Calculated properties

compound	case	theory	remark	result
bare TiN(100) slab	tricarbonyl(cycloheptatriene)molybdenum adsorbed on a full inhibitor layer of acetic acid (bound by AcOH → C2H3O2* + ½ H2; 5.6 per nm²), cell footprint 1.78 nm², gas pressure set to 10 Pa	transition-state theory on optB88-vdW//r²SCAN+rVV10	not checked against measurements; with estimated vibrations	log10 of the equilibrium site occupancy (fraction of sites) by the intact molecule at 250 °C, neglecting reactions -7.7
clean W(110)	tetrakis(dimethylamido)hafnium adsorbed on a full inhibitor layer of trimethoxy(propyl)silane (bound by Si(nPr)(OMe)3 → SiC5H13O2* + CH2O* + ½ H2; 2.0 per nm²), less one molecule per cell,, cell footprint 1.48 nm², gas pressure set to 10 Pa	transition-state theory on rev-vdW-DF2//r²SCAN+rVV10	not checked against measurements; the reference layer relaxed to a lower form; with estimated vibrations	log10 of the equilibrium site occupancy (fraction of sites) by the intact molecule at 250 °C, neglecting reactions -3.9
model native oxide of Cu: Cu$_2$O(100), bridging OH coverage 5.6 per nm²	HfCl4 adsorbed on a full inhibitor layer of acetic acid (bound by AcOH + OH* → C2H3O2* + H2O; 5.6 per nm²), cell footprint 1.43 nm², gas pressure set to 10 Pa	transition-state theory on optB88-vdW//r²SCAN+rVV10	not checked against measurements; with estimated vibrations	log10 of the equilibrium site occupancy (fraction of sites) by the intact molecule at 250 °C, neglecting reactions 0.0
bare NiAl(110)	tetrakis(dimethylamido)hafnium adsorbed on a full inhibitor layer of aniline (bound by aniline → C6H6N* + ½ H2; 4.3 per nm²), 0.92 nm² cell, gas at 10 Pa	transition-state theory on r²SCAN+rVV10	not checked against measurements; with estimated vibrations	log10 of the equilibrium site occupancy (fraction of sites) by the intact molecule at 250 °C, neglecting reactions -8.7
amorphous Al2O3 with 7.2 OH per nm²	trimethylaluminium adsorbed on a full inhibitor layer of acetic acid (bound by AcOH + OH* → C2H3O2* + H2O; 5.4 per nm²), 1.11 nm² cell, gas at 10 Pa	transition-state theory on ωB97M-V//r²SCAN+rVV10	not checked against measurements; one patch of a glass that a learned potential made; the reference layer relaxed to a lower form; the slab has a lower form; with estimated vibrations	log10 of the equilibrium site occupancy (fraction of sites) by the intact molecule at 250 °C, neglecting reactions -1.8
amorphous SiO2 with 4.1 OH per nm²	methoxo(methyl)bis(methylcyclopentadienyl)hafnium adsorbed on a full inhibitor layer of butylphosphonic acid (bound by BuPO3H2 + OH* → PC4H10O3* + H2O; 3.4 per nm²), 1.45 nm² cell, gas at 10 Pa	transition-state theory on HSE06-D3(BJ)//r²SCAN+rVV10	not checked against measurements; one patch of a glass that a learned potential made; the slab has a lower form; with estimated vibrations	log10 of the equilibrium site occupancy (fraction of sites) by the intact molecule at 250 °C, neglecting reactions -6.8
clean Ru(0001)	iodoethane adsorbed, cell footprint 1.01 nm², gas pressure set to 10 Pa	transition-state theory on rev-vdW-DF2//r²SCAN+rVV10	this method missed its lab check on desorption	log10 of the equilibrium site occupancy (fraction of sites) by the intact molecule at 250 °C, neglecting reactions -0.1
a-Ta$_2$O$_5$ with a surface OH coverage of 4.7 per nm²	HfCl4 adsorbed on a full inhibitor layer of butanethiol (bound by BuSH + OH* → C4H9S* + H2O; 3.1 per nm²), cell footprint 1.27 nm², gas pressure set to 10 Pa	transition-state theory on r²SCAN+rVV10	not checked against measurements; one patch of a glass that a learned potential made; the slab has a lower form; with estimated vibrations	log10 of the equilibrium site occupancy (fraction of sites) by the intact molecule at 250 °C, neglecting reactions 0.0
non-crystalline Si$_3$N$_4$ with 4.3 surface NH$_2$ and 4.3 surface NH per square nanometer	tetrakis(dimethylamido)molybdenum adsorbed on a full inhibitor layer of acetic acid (bound by AcOH + NH2* → C2H3O2* + NH3; 4.3 per nm²), less one molecule per cell,, cell footprint 1.16 nm², gas pressure set to 10 Pa	transition-state theory on r²SCAN+rVV10	not checked against measurements; one patch of a glass that a learned potential made; the slab has a lower form; with estimated vibrations	log10 of the equilibrium site occupancy (fraction of sites) by the intact molecule at 250 °C, neglecting reactions -7.8
clean Co(0001)	MoO2Cl2 adsorbed on a full inhibitor layer of acetic acid (bound by AcOH → C2H3O2* + ½ H2; 6.8 per nm²), less one molecule per cell,, cell footprint 1.47 nm², gas pressure set to 10 Pa	transition-state theory on rev-vdW-DF2//r²SCAN+rVV10	not checked against measurements; the inhibitors move aside, over an unknown barrier; with estimated vibrations	log10 of the equilibrium site occupancy (fraction of sites) by the intact molecule at 400 °C, neglecting reactions -4.7
clean Cu(111)	tetrakis(tert-butoxo)hafnium adsorbed on a full inhibitor layer of pyridine (bound by pyridine → C5H4N* + ½ H2; 4.7 per nm²), cell footprint 1.48 nm², gas pressure set to 10 Pa	transition-state theory on optB88-vdW//r²SCAN+rVV10	not checked against measurements; with estimated vibrations	log10 of the equilibrium site occupancy (fraction of sites) by the intact molecule at 250 °C, neglecting reactions -6.6
a-TiO$_2$ with a surface OH coverage of 4.1 per nm²	bis(ethylbenzene)molybdenum adsorbed, cell footprint 1.46 nm², gas pressure set to 10 Pa	transition-state theory on HSE06-D3(BJ)//r²SCAN+rVV10	not checked against measurements; an electron probably moves on adsorption; one patch of a glass that a learned potential made; the adsorbed molecule is an ion	log10 of the equilibrium site occupancy (fraction of sites) by the intact molecule at 250 °C, neglecting reactions 0.0
a-HfO$_2$ with a surface OH coverage of 6.7 per nm²	H2O adsorbed on a full inhibitor layer of trimethoxy(propyl)silane (bound by Si(nPr)(OMe)3 + H* → SiC5H13O2* + CH4O; 2.5 per nm²), cell footprint 1.19 nm², gas pressure set to 10 Pa	transition-state theory on ωB97M-V//r²SCAN+rVV10	r2SCAN+rVV10 missed its lab check on layers' densities and losses; one patch of a glass that a learned potential made	log10 of the equilibrium site occupancy (fraction of sites) by the intact molecule at 250 °C, neglecting reactions -5.5
a-WO$_3$ with 4.1 OH/nm² (W native oxide model)	tetrakis(dimethylamido)hafnium adsorbed on a full inhibitor layer of trimethoxy(propyl)silane (bound by Si(nPr)(OMe)3 + H* → SiC5H13O2* + CH4O; 2.0 per nm²), cell footprint 1.46 nm², gas pressure set to 10 Pa	transition-state theory on r²SCAN+rVV10	not checked against measurements; its electronic state is in doubt; may be too low, as electrons probably enter the slab's coarsely sampled conduction band; one patch of a glass that a learned potential made; the adsorbed precursor has a lower state, perhaps behind a barrier; with estimated vibrations	log10 of the equilibrium site occupancy (fraction of sites) by the intact molecule at 250 °C, neglecting reactions -15.3
hydroxylated monoclinic ZrO$_2$ (-111) surface with a bridging OH density of 4.5 nm⁻²	HfCl4 adsorbed on a full inhibitor layer of (dimethylamino)trimethylsilane (bound by SiMe3(NMe2) + H* → SiC3H9* + C2H7N; 3.0 per nm²), cell footprint 1.33 nm², gas pressure set to 10 Pa	transition-state theory on optB88-vdW//r²SCAN+rVV10	not checked against measurements; with estimated vibrations	log10 of the equilibrium site occupancy (fraction of sites) by the intact molecule at 250 °C, neglecting reactions -9.0
clean Pt(111)	MoF6 adsorbed, cell footprint 1.07 nm², gas pressure set to 10 Pa	transition-state theory on r²SCAN+rVV10	a structure isn't fully relaxed; its electronic state is in doubt	log10 of the equilibrium site occupancy (fraction of sites) by the intact molecule at 250 °C, neglecting reactions -5.6